{"compound": "L12 TiPd3", "space_group": "Pm-3m", "system": "(311) surface, 3.5 Å film", "method": "DFT-r2SCAN", "vacuum work function [eV]": 4.4}